{"compound": "InGaZnO4", "space_group": "P2/m", "system": "Li on Zn's site next to Sn on Ga's site, Ga and Zn ordered in rows, charge +1, spin 1/2, about C1 symmetry, nucleus: Ga with 5 O at 1.86 to 2.10 Å, 1.98 Å from the atom with the most spin", "method": "r²SCAN on HSE06 geometries", "nuclear quadrupole coupling constant (NQCC) of gallium-69 [MHz]": 19.7, "∫(ρ↑ − ρ↓) dV over the atom's Voronoi cell [electrons]": -0.010}
{"compound": "cubic GaP", "space_group": "F-43m, #216", "system": "substitutional Zn on the Ga site at the Ga core of a Lomer dislocation, Burgers vector 1/2⟨110⟩, line along ⟨110⟩, glide plane (001), core structure: 5/7 ring, one defect per 15.4 Å of line", "method": "HSE06 on r²SCAN geometries", "remark": "not checked against measurements; includes the potential of a charged line, which depends on the cell; the crystal between the cell's cores is strongly sheared", "charge transition level ε(+1/-1) at the dislocation core, relative to the bulk VBM [eV]": 0.77}
{"compound": "clean (111) surface of copper", "system": "B atom (in B2H5; bonded to 4 H and B) of the adsorbed product of the step B2H6 → H* + B2H5* (B2H6 dissociates at its B-H bond), surface coverage 1.14 nm⁻²", "method": "r²SCAN ΔSCF on r²SCAN+rVV10 geometries", "remark": "not checked against measurements; the product may have lower forms", "B 1s binding energy shift with respect to B bound to 4 H and another B in gaseous B2H6 (adsorbate-free surface's work function added) [eV]": -3.12, "boron 1s binding energy shift excluding final-state relaxation (measured from B with 4 H and one B as bonded neighbours in B2H6 vapour, aligned to the vacuum level by adding the adsorbate-free work function) [eV]": 0.30, "final-state part of ΔBE(B 1s) vs. B bonded to 4 H and B in B2H6(g) (work function Φ of the adsorbate-free surface added) [eV]": -3.42}
{"compound": "γ-InSe:Si (R3m) with 2% of In replaced by Si (3.4 × 10^20 cm^-3)", "system": "layered bulk, q = 0 dopants in a periodic supercell, site adjacent to 3 Se and 1 In on the −z side of its layer, cell fixed at the host r2SCAN+rVV10 lattice, dopant site 3m, spin-orbit coupling not included", "method": "TASK on r²SCAN+rVV10 geometries", "remark": "the same calculation in HSE06 missed its lab check; another form is close in energy, and other methods may prefer it", "c-axis optical effective mass of the undoped host at the same electron density in the rigid-band approximation [m0]": 0.358, "optical effective mass for E ⊥ c (pure host, rigid bands, equal electron count) [m0]": 0.364}
{"compound": "zircon-type HfSiO4", "system": "V_Si, charge +2, spin 2, about Cs symmetry, nucleus: O with 2 Hf at 2.08 to 2.13 Å and 1 O at 2.20 Å, with the most spin", "method": "DFT-HSE06", "remark": "a lower, rearranged state exists; the state is in doubt", "site-projected net spin of p character (PAW sphere) [electrons]": 0.701}
{"compound": "H-covered Ge(110) with one adatom bound to each topmost Ge", "system": "etch step (*Ge)(*GeH)2Ge(NH2) + H2O(g) → (*Ge)(*GeH)Ge(NH2)(OH) + *GeH2 (H2O breaking the Ge-Ge chain bond), in-plane cell area of 1.36 nm²", "method": "RPBE//r²SCAN+rVV10", "remark": "r2SCAN+rVV10 missed its lab check on barriers", "energy barrier from the adsorbed reactants to the transition state [eV]": 2.60, "E_TS (relative to separated reactants) [eV]": 2.48, "reverse barrier [eV]": 0.80}
{"compound": "amorphous In-Ga oxide (In:Ga = 3:1)", "system": "O atom (bonded to 1 In and 2 Ga; 3.66 Å from the defect) at an O vacancy (charge 0; the missing O was bonded to 4 In; nearest metals In at 1.8 Å, In at 2.0 Å, In at 2.4 Å, In at 2.6 Å and In at 3.3 Å)", "method": "HSE06 on r²SCAN geometries", "remark": "such values missed their lab check; a learned potential made the glass; it may ionize in a larger cell", "nuclear quadrupole coupling constant C_Q of ¹⁷O [MHz]": 3.08}
{"compound": "bare monoclinic-phase ZrO2 (-111) substrate", "system": "I atom (in I3Ti; bonded to Ti) of reacted TiI4 (split into I3Ti (on O and Zr) and I (on Zr)), surface coverage 0.75 nm⁻²", "method": "r²SCAN+rVV10", "remark": "other products may be lower", "d(I–Ti) [Å]": 2.64, "z − z(top heavy atom of the adsorbate-free surface) [Å]": 3.9}
{"compound": "amorphous ternary oxide containing gallium and zinc in a mole ratio of 1 to 1", "system": "Zn atom (neighbours O at 1.91, 1.95 and 2.04 Å; H at 1.60 Å; nearest metal Zn at 2.69 Å; 1.6 Å from the defect) at interstitial H (charge -1; as H on metal; nearest metals Zn at 1.6 Å, Zn at 1.7 Å, Ga at 2.8 Å, Ga at 3.3 Å and Zn at 3.4 Å)", "method": "DFT-r2SCAN", "remark": "such values missed their lab check; a learned potential made the glass; usually not the lowest form at this charge; includes a lasting rearrangement of the glass", "⁶⁷Zn C_Q [MHz]": 25.9, "electric field gradient asymmetry parameter": 0.10}
{"compound": "SiH3I adsorbed on the (110) facet of Mo5Si3 with Si as the terminating layer", "method": "detailed balance with unit sticking on rev-vdW-DF2", "remark": "this method missed its lab check on binding energies; some starts fell apart, so it may be short-lived", "log10(k_des/s⁻¹) at 200 °C": 2.0, "log10(k_des/s⁻¹) at 300 °C": 4.5, "log10(k_des/s⁻¹) at 400 °C": 6.3}
{"compound": "Si2N2O", "system": "O recoil, sinoite-type, c < b < a setting, 2-coordinated by Si, 200-atom cell, T = 0 K, PKA direction ~3° from [010], 74° from the closest bond direction, passing 1.6 Å from the Si atom 0.4 Å ahead, one run, E_PKA = 18.8 eV", "method": "DFT-r2SCAN", "remark": "not checked against measurements", "maximum potential energy along the trajectory relative to the perfect crystal [eV]": 14.60}
{"compound": "bare wurtzite ZnO(10-10)", "system": "ordered monolayer of the sulfonic acid C4H10O3S (R-SO3H → RSO3* + H*, R = butyl, H* on a surface anion), 3.98 molecules per nm², 2 per cell", "method": "BEEF-vdW on rev-vdW-DF2 geometries", "remark": "not checked against measurements", "reaction energy per molecule relative to the uncoated surface and gas-phase molecules (negative = favorable) [eV]": -2.47}
{"compound": "alpha-quartz GeO2", "system": "(F_O + F_O) complex, global-minimum configuration found for each charge state", "method": "DFT-HSE06", "remark": "the pair may not be bound; not checked against measurements", "change in defect formation energy at -1.5% volumetric strain under hydrostatic deformation, charge state +2, Fermi level at the VBM [meV]": -3, "change in defect formation energy at +1.5% volumetric strain under hydrostatic deformation, charge state +2, Fermi level at the VBM [meV]": 2, "change in defect formation energy at -2% biaxial strain in the (001) plane for charge state +2, with the Fermi level at the VBM [meV]": 2, "change in defect formation energy at +2% biaxial strain in the (001) plane for charge state +2, with the Fermi level at the VBM [meV]": 28, "change in defect formation energy at -1% strain under uniaxial stress along [100] for charge state +2, most favorable orientation, Fermi level at the VBM [meV]": -16, "change in defect formation energy at +1% strain under uniaxial stress along [100] for charge state +2, most favorable orientation, Fermi level at the VBM [meV]": -13}
{"compound": "Ir/α-quartz SiO2(0001) (single adatom, bare siloxane-terminated surface)", "method": "transition-state theory on r²SCAN+rVV10", "remark": "this method missed its lab check on barriers; it may desorb before it hops", "hopping rate per path in the easiest direction at 25 °C [s⁻¹]": 2.1e-07, "hopping rate per path in the easiest direction at 100 °C [s⁻¹]": 0.0018, "hopping rate per path in the easiest direction at 250 °C [s⁻¹]": 52, "hopping rate per path in the easiest direction at 400 °C [s⁻¹]": 16000}
{"compound": "amorphous ternary oxide containing indium and zinc in a mole ratio of 1 to 2", "system": "Zn atom (bonded to 5 O; 3.78 Å from the defect) at an O vacancy holding one H (charge +1; as H on metal; the missing O was bonded to 2 In and 2 Zn; nearest metals Zn at 2.0 Å, In at 2.1 Å, Zn at 2.1 Å, In at 2.5 Å and Zn at 2.9 Å)", "method": "DFT-r2SCAN", "remark": "not checked against measurements; a learned potential made the glass; without the cell's charged background, about 0.2 eV higher per unit of positive charge; with the core hole its sign may differ", "initial-state Zn 1s core-level binding energy shift relative to the Zn average in the defect-free film [eV]": -0.21, "change in the atom's initial-state Zn 1s binding energy on introducing the defect [eV]": 0.03}
{"compound": "Nb2N", "space_group": "P-31m", "system": "Mn on Nb's site, rich limits set by the pure elements or spontaneous vacancies, ignoring other compounds", "method": "DFT-r2SCAN", "remark": "not checked against measurements", "heat of solution of bulk manganese at the Nb-rich limit [eV]": 1.30, "heat of solution of bulk manganese at the N-rich limit [eV]": -0.28}
{"compound": "thermal ALD of TiSi2 on Si/Ti-terminated C54-TiSi2(131) (axes a < b < c) from Ti(N(CH3)2)3Cp, then Si3H8", "system": "doses: 10 Pa for 2 s then 100 Pa for 10 s, with 5 s purges", "method": "a mean-field microkinetic model on optB88-vdW//rev-vdW-DF2 (worse than guessing on published processes)", "remark": "this model missed its lab check; the precursor already loosens a ligand as it lands; the model has no sink for the precursor's carbon, so any that stays limits growth; saturation is unsure, as dense layers rebuild the surface; no growth of TiSi2, with solid SiC favoured; that may be false, as this functional puts deposition too far uphill", "net Si atom uptake per ALD cycle at 400 °C [atoms/nm²]": 0.00, "net Ti atom uptake per ALD cycle at 400 °C [atoms/nm²]": 0.00}
{"compound": "MoF* on Mo3Si(110) (Si-terminated) with 5.9 F per nm² pre-adsorbed", "system": "A = 1.35 nm²", "method": "RPBE//rev-vdW-DF2", "remark": "the same calculation in rev-vdW-DF2 missed its lab check on clean surfaces; the layer rearranges into a higher form than its reference, and a lower one may exist", "formation energy relative to Mo(s), HF(g) and H2(g) [eV]": 0.67, "adsorption energy difference from the bare surface (positive if weaker) [eV]": 1.08}
{"compound": "amorphous TiSi2O6", "system": "reaction Ti-O + NH3 → Ti-NH2 + H-O of one molecule with one Ti-O bond, at one 2.18 Å bond picked for a low product, with the attacked Ti bonded to 6 O, and the leaving O to 3 Ti at angles of 92° and 98° to the bond", "method": "r²SCAN on r²SCAN+rVV10 geometries", "remark": "the same calculation in r2SCAN+rVV10 missed its lab check on reaction energies; a learned potential made the glass; other bonds change too; the search is unsure in glasses with a metal", "product-state energy with the free molecule plus empty glass as the zero of energy (negative = more stable) [eV]": -0.77}
{"compound": "t-phase ZrO2 (P42/nmc) with 6.25% Ga (cation-site basis) and 1.56% compensating O vacancies (O-site basis)", "system": "polar-phase (001) in-plane lattice, ε_∥ = 0%, this phase in its lowest-energy epitaxial orientation, single quasirandom Zr30Ga2O63 supercell", "method": "r²SCAN+rVV10", "remark": "this method missed its lab check", "energy relative to the polar orthorhombic Pca2_1 film [meV per formula unit]": -0.5}
{"compound": "magnesium- and tantalum-codoped wurtzite GaN, with 8.33% and 4.17% of cation sites occupied, respectively", "system": "stress-free, single Ga42Mg4Ta2N48 special quasirandom structure, lowest-barrier path found without constraints for polarization reversal in 48 formula units", "method": "r²SCAN+rVV10", "volume per cation site (TS) [Å³]": 23.62, "axial ratio c/a at the transition state": 1.639, "calculated band gap (at the transition state) [eV]": 1.97}
{"compound": "hydroxyl-terminated beta-Ga2O3 (010) surface carrying 5.8 OH/nm² at terminal sites and 5.8 OH/nm² at bridging sites", "system": "surface Ga atom (bonded to 5 O, and to Cl of the adsorbate; 1.7 Å below the adsorbate-free surface's top heavy atom) beside reacted HCl (split into Cl (on Ga) and H (on O)), surface coverage 0.73 nm⁻²", "method": "HSE06 ΔSCF on r²SCAN+rVV10 geometries", "remark": "its lab check passed, but had no case like this; its calibration, in a metal, may not carry over; other products may be lower", "Ga 2p3/2 core ionization energy (relative to the vacuum level of the surface with no adsorbate, calibrated using one experimental peak) [eV]": 1122.65}
{"compound": "Cl_O-doped Zn2SnO4 (P4122) at 1.56% O-site occupancy, 7.7×10²⁰ cm⁻³", "system": "periodic array of neutral dopants, site beside 3 Zn and 1 Sn, at the undoped r2SCAN lattice", "method": "DFT-r2SCAN", "remark": "the same calculation in HSE06 missed its lab check", "spin-orbit-induced relative change in m*_opt of the undoped host at equivalent rigid-band electron doping [%]": 0.0}
{"compound": "isolated Na adatom on the bare TaC(100) surface", "method": "RPBE", "remark": "the same calculation in r2SCAN+rVV10 missed its lab check on barriers; the program warned about an electronic state", "adatom migration barrier for hopping in the most favourable direction [eV]": 0.083}
{"compound": "Ni3Si", "space_group": "Pm-3m", "system": "Hf on Ni's site, rich limits set by the pure elements or spontaneous vacancies, ignoring other compounds", "method": "PBEsol on r²SCAN geometries", "remark": "not checked against measurements", "heat of solution of bulk hafnium at the Ni-rich limit [eV]": 0.81, "heat of solution of bulk hafnium at the Si-rich limit [eV]": 0.10}
{"compound": "a-InGaZnO (In:Ga:Zn = 2:1:1)", "system": "H atom (neighbours Zn at 1.70 Å (which has 3 O), In at 1.85 Å (4 O), In at 2.26 Å (4 O); nearest O at 2.37 and 2.48 Å) at an O vacancy holding one H (charge -1; as H on metal; the missing O was bonded to 3 In and 1 Zn; nearest metals Zn at 1.7 Å, In at 1.9 Å, In at 2.0 Å, In at 2.4 Å and Ga at 3.7 Å)", "method": "LAK on r²SCAN geometries", "remark": "such values missed their lab check, which had only other elements; a learned potential made the glass; it may ionize in a larger cell; metals trap two of the electrons, and in HSE06 such forms are almost never as stable as charge +1", "nuclear quadrupole coupling constant C_Q of ²H [MHz]": 0.061, "electric field gradient asymmetry parameter": 0.35}
{"compound": "a-InGaZnO (In:Ga:Zn = 2:1:3)", "system": "O atom (bonded to 3 In and 1 Zn; 3.46 Å from the defect) at interstitial H (charge -1; as a hydroxyl; nearest metals Zn at 2.5 Å, Zn at 2.6 Å, In at 2.8 Å, Ga at 3.0 Å and In at 3.2 Å)", "method": "DFT-r2SCAN", "remark": "such values missed their lab check; a learned potential made the glass; it may ionize in a larger cell; metals trap two of the electrons, and in HSE06 such forms are almost never as stable as charge +1; includes a lasting rearrangement of the glass", "nuclear quadrupole coupling constant C_Q of ¹⁷O [MHz]": 2.27, "electric field gradient asymmetry parameter": 0.87}
{"compound": "2H-MoTe2", "space_group": "P6_3/mmc, #194", "system": "K_i", "method": "DD-RSH-CAM", "remark": "a lower state may be missing; a less sure level; this method missed its lab check", "(+1/0) donor level above the valence band [eV]": 1.00, "(+1/0) donor level below the conduction band [eV]": 0.14}
{"compound": "3-atom iron cluster on the (111) surface of rhodium", "system": "putative global minimum, unreacted with the surface", "method": "DFT-PBEsol", "remark": "the same calculation in r2SCAN+rVV10 missed its lab check", "per-atom dissociation energy of the supported cluster into isolated adatoms [eV]": 0.21, "energy to remove one atom from the cluster as an isolated adatom [eV]": 0.50, "energy per atom relative to the bulk metal [eV]": 0.75, "E_b = (E_slab + n E_atom − E_cluster/slab)/n [eV]": 4.90}
{"compound": "hydroxylated bixbyite Y2O3(111) bearing 3.1 bridging OH groups per nm²", "system": "reaction O-H* + O-Y(MeCp)2* → (O)2Y(MeCp)* + MeCpH (later ligand exchange; following O-H* + Y(MeCp)3 → O-Y(MeCp)2* + MeCpH; the grafted Y is bonded to one O and one OH of the surface), simulation cell of area 1.94 nm²", "method": "r²SCAN+rVV10", "remark": "not checked against measurements", "E_des of the gas-phase product [eV]": 0.06}
{"compound": "bare Ru(0001)", "system": "C atom (bonded to 2 H and 2 C, and to Ru of the surface) of intact adsorbed CpH, coverage 0.99 per nm²", "method": "RPBE ΔSCF on r²SCAN+rVV10 geometries", "remark": "not checked against measurements", "core-level C 1s binding-energy shift (relative to C bonded to 2 H and 2 C in gaseous CpH, after adding the adsorbate-free surface's work function) [eV]": -1.25}
{"compound": "calcium- and tin-codoped wurtzite GaN, with 4.17% and 4.17% of cation sites occupied, respectively", "system": "zero pressure, single Ga44Ca2Sn2N48 SQS realization, uniform (no nucleation or domain walls) switching through the layered hexagonal structure", "method": "r²SCAN+rVV10", "mean displacement of the anion sublattice relative to the cation sublattice [Å]": 1.276, "average effective charge carried by an anion during switching [e]": -2.98}